Calculated properties

NiAlLa2O6 (space group No. 123), (001) in-plane biaxial strain of +1% / SevenNet-0 (machine-learned potential) / energy relative to the unstrained cell 2.077 meV/atom / mean in-plane stress, positive in tension 2.874 GPa